[r2SCAN molecular dynamics] single-layer MoS2 nanosheet, one impact of a neutral 25 eV Ar atom, incident along the normal, aimed at a point 0.1 Å from the highest Mo atom, on a line that passes 1.77 Å from S at the top and 1.80 Å from S at the top, slab at 0 K (remark: one trajectory, not a mean): depth of the lowest point of the Ar trajectory below the topmost target atom (negative above it) = -0.16 Å, projectile–Mo d_min over the whole run = 1.84 Å, projectile–S d_min over the whole run = 2.04 Å, maximum recoil energy E_r,max of S slab atoms = 4.29 eV, maximum recoil energy E_r,max of Mo slab atoms = 3.06 eV
[r2SCAN molecular dynamics] graphite(0001), one impact of a neutral 14 eV Ar atom, incident at 60° from the normal, on a line that passes 1.80 Å from C at the top and 0.95 Å from C at the top, slab at 0 K (remark: one trajectory, not a mean): depth of the lowest point of the Ar trajectory below the topmost target atom (negative above it) = -1.90 Å, projectile–C d_min over the whole run = 2.21 Å, maximum recoil energy E_r,max of C slab atoms = 0.75 eV